| crystal | space group | theory | result |
|---|---|---|---|
| barium mercury oxide BaHgO2 | R-3m | r²SCAN | minimum directional electron effective mass 0.44 m₀; electron effective mass in the heaviest direction 0.87 m₀; electron density-of-states effective mass 0.67 m₀; splitting between the lowest and next conduction bands at the conduction band minimum 3.98 eV; minimum CB to CB+1 separation ΔE_min around the CBM 3.57 eV; minimum eigenvalue of the hole effective-mass tensor 1.07 m₀ |
| bismuth palladium niobium oxide BiPdNbO5 | Pm | r2SCAN+rVV10 | minimum directional electron effective mass 0.23 m₀; electron effective mass in the heaviest direction 11.44 m₀; electron density-of-states effective mass 1.86 m₀; splitting between the lowest and next conduction bands at the conduction band minimum 1.56 eV; minimum CB to CB+1 separation ΔE_min around the CBM 0.68 eV; minimum eigenvalue of the hole effective-mass tensor 0.68 m₀ |
| YSeI | Pmmn | r2SCAN+rVV10 | minimum directional electron effective mass 0.62 m₀; electron effective mass in the heaviest direction 1.58 m₀; electron density-of-states effective mass 1.66 m₀; splitting between the lowest and next conduction bands at the conduction band minimum 0.45 eV; minimum CB to CB+1 separation ΔE_min around the CBM 0.00 eV; minimum eigenvalue of the hole effective-mass tensor 0.76 m₀ |
| ZrICl | C2/m | r²SCAN | minimum directional electron effective mass 0.44 m₀; electron density-of-states effective mass 6.92 m₀; splitting between the lowest and next conduction bands at the conduction band minimum 0.81 eV; minimum CB to CB+1 separation ΔE_min around the CBM 0.51 eV; minimum eigenvalue of the hole effective-mass tensor 0.90 m₀; largest principal effective mass of holes 2.09 m₀ |